Simulation summary

Formula, Symmetry, System, Theory, Remark, Result
BiBeHBO4(OH), P1, -, r2SCAN meta-GGA, -, net magnetic moment μ 0.0 μB per atom
CaBiI, Cmcm, -, r2SCAN meta-GGA, -, "smallest principal value of ħω_p 0.04 eV; solar absorption efficiency of a flat surface 44 %; plasmonic quality factor −ε1/ε2 at 633 nm 0.26; optical reflectivity at a wavelength of 633 nm 63 %; T_vis (daylight, 10 nm thick film) 83 %; polarization contrast in reflectance at 633 nm 59 points"
K2Na2BeP2, R-3m, -, r2SCAN meta-GGA, -, V/N 28 A^3/atom
K2AuInP2, Ibam, temperature: 300, "Boltzmann equation in PET-MAD, on a structure that the potential relaxed and DFT didn't", -, wave-like tunneling fraction of κL at 300 K from the Boltzmann transport equation with a machine learning potential 19 %; MLIP-BTE ratio of four-phonon to total scattering for heat-conducting modes at T = 300 K 20 %; phonon MFP at 50% of cumulative κL at 300 K from the Boltzmann transport equation with an MLIP 12.7 nm
Li4Ba2AlP, Pmm2, -, r2SCAN meta-GGA, -, net magnetic moment μ 0.0 μB per atom
ZrPtSn, Pnma, element: Sn, "PBEsol, harmonic", -, Sn RMS thermal displacement per Cartesian direction at 298 K from PBEsol 0.079 Å
Zr5Bi3Se, P63/mcm, -, r²SCAN with the coupling to phonons, -, r2SCAN Sommerfeld coefficient 17.06 mJ/(mol K²)
SrCa2C3S, P21, -, a switching path (energies and Berry phases in r²SCAN), -, intrinsic coercive electric field Ec 27.8 MV/cm
Sr3Si2As4, C2/c, -, r²SCAN+rVV10, -, formation enthalpy -1.0 eV/atom
SnClF, Pnma, -, r²SCAN+rVV10, without LO-TO splitting, ω_max(Γ) 359 cm^-1
K2MgH4, I4/mmm, -, the Bethe-Salpeter equation (on r²SCAN's bands), -, Bethe-Salpeter binding energy Eb of the first singlet exciton 0.851 eV; energy offset ΔE of the lowest optically bright exciton from the lowest singlet state 111 meV; splitting between the lowest singlet and the first non-dark singlet 111 meV; total oscillator strength of the first bright excitonic transition 5.77 per nm³; polarization-maximized oscillator strength of the lowest bright excitonic transition 17.3 per nm³; singlet–triplet exchange splitting of the lowest exciton 376.0 meV
YGeTe4, P4/nmm, -, r²SCAN+D4, -, V/N 29 A^3/atom
Zr2NSe, P6_3/mmc, -, "phonons alone in PBEsol, at 300 K", -, electron mean free path at 300 K 6.4 nm
CaInAl, P6_3mc, -, r2SCAN meta-GGA, -, V/N 25 A^3/atom
YCo2Si2, I4/mmm, -, r2SCAN meta-GGA, -, calculated band gap 0.0 eV
Na2Ca2NCl3, R-3m, -, r2SCAN meta-GGA, -, V/N 20 A^3/atom
Tl4OCl2, I-42m, -, r²SCAN+rVV10, -, formation enthalpy -0.9 eV/atom
HfTaTe, P4/nmm, -, optB86b-vdW, -, formation enthalpy -0.4 eV/atom
BaLaAlO4, I4mm, -, r2SCAN meta-GGA, -, mass density 6.42 g cm⁻³; energy relative to the most stable decomposition products 79 meV per atom
Li3SbS3, R3c, -, r²SCAN+rVV10, -, V/N 20 A^3/atom
Nb3P2Se5, I4mm, -, r2SCAN meta-GGA, -, net magnetic moment μ 0.0 μB per atom
HgICl, Pmc2_1, -, r²SCAN+rVV10, -, formation enthalpy -0.5 eV/atom
SmHfN2, R-3m, -, r2SCAN meta-GGA, 4f moments left out, net magnetic moment μ 0.0 μB per atom
InZr2NS2, R-3m, -, r²SCAN+rVV10, -, formation enthalpy -1.5 eV/atom